With r2SCAN meta-GGA, we obtain for C-doped Σ11 (332)[1-10] symmetric tilt grain boundary in fcc Cu (one solute atom per 1.20 nm²) (remark: this method missed its lab check) a solute trapping energy at the most stable trap site relative to an interstitial site in bulk Cu, negative if trapped of -0.93 eV.